First-principles data

According to GGA-PBEsol, ZrS2 (Fd-3m) has a ΔH$_f$ of -1.6 eV per atom. In experiments on ZrS2 (P-3m1), the formation enthalpy is -135.3 kcal/mol (298 K).
According to LAK, SrHfSb$_6$ (Cm) (at 1.5 GPa) has a near-Fermi-level density of states (DOS, window half-width ≈ 0.2 eV) of 0.423 states/eV per atom.
At the rigid-ion Morse (force field) level, Mg$_5$ZnO$_6$ (Cmmm) (at 4 GPa) shows an atomic volume of 9 Å^3/atom.
At the MACE-MPA-0 (machine-learned potential) level, ScGa$_2$AlO$_6$ (R3) shows an atomic volume of 10 Å^3/atom.
According to GGA-PBE, ScInAl$_2$N$_4$ (Pm) (+1.5% biaxial strain in the (100) plane, other dimensions held) has a computed band gap of 2.1 eV.
According to vdW-DF, CoAuSi$_4$ (R-3m) (+0.8% biaxial strain in the (10-10) plane) has a computed band gap of 0.0 eV.
According to PBE0, Cu2FeSnS4 (Fmm2) has a net magnetization of 0.0 μB/atom.
At the GGA-PBEsol level, NbTiO$_4$ (Cmmm) shows a near-Fermi-level density of states (DOS, window half-width ≈ 0.2 eV) of 0.592 states/eV per atom.
According to GGA-PBE, YGa$_2$N$_3$ (P-3m1) (on the lattice of YSc2N3) (remark: without LO-TO splitting) has an ω$_{max}$(Γ) of 531 1/cm.
At the GGA-PBEsol level, RuCo$_3$Si$_8$ (C2/m) (at 1.5 GPa) shows a length of lattice vector a of 12.57 Å, a b lattice parameter of 3.766 Å, a cell length c of 6.629 Å, a D$_{calc}$ of 5.372 g/cm³, a mean NN distance of 2.298 Å and a minimum first-shell coordination distance d$_{min}$ of Co of 2.274 Å.
According to PET-OMAD-S (machine-learned potential), HfZrSi2 (P21/c) has a ΔH$_f$ of -1.0 eV per atom.
At the GGA-PBEsol level, L12 Pt3Zn (Pm-3m) shows a D$_{calc}$ of 18.58 g/cm³, a mean NN distance of 2.740 Å, a length of lattice vector a of 3.874 Å and a ⟨d$_{NN}$⟩ (Pt site, 12-fold coordination) of 2.740 Å. Measurements on it find a = 3.893 Å (L1_2, below about 800 C).
According to r²SCAN, Sc$_2$InAlO$_6$ (R3) (+1% biaxial strain in the (0001) plane) has a strain energy E$_s$ of 2.812 meV atom⁻¹ and an average in-plane normal stress (+ tensile, − compressive) of 4.225 GPa.
According to rev-vdW-DF2, SnPtTe$_4$ (P2/m) (-3% biaxial strain in the (010) plane) has a length of lattice vector a of 5.349 Å, a b lattice parameter of 4.249 Å, a cell length c of 7.078 Å, a D$_{calc}$ of 8.507 g/cm³, a mean NN distance of 2.765 Å and a minimum first-shell coordination distance d$_{min}$ of Sn of 2.910 Å.
According to GGA-PBEsol, CdSiMoO6 (P312) (remark: doubtful) has a direction-averaged hole mass m$_h$ (harmonic mean) of 1.100 m_e.
According to rVV10, Sr2TiFeO6 (P4/mmm) (on the lattice of Sr2RuFeO6) has a net magnetization of 0.3 μB/atom.